formula  space group  theory  remark  TaMo<sub>3</sub>Se<sub>6</sub>Te<sub>2</sub>–TaMo<sub>3</sub>S<sub>6</sub>Te<sub>2</sub> mixing energy (Cm endmembers as reference) [meV per atom]
TaMo<sub>3</sub>SeS<sub>5</sub>Te<sub>2</sub>  Cm  PET-OMAD-S (machine-learned potential)  doubtful: it includes the strain energy of another functional's geometry  -7.308
TaMo<sub>3</sub>Se<sub>4</sub>S<sub>2</sub>Te<sub>2</sub>  Cm  PET-OMAD-S (machine-learned potential)  doubtful: it includes the strain energy of another functional's geometry  2.367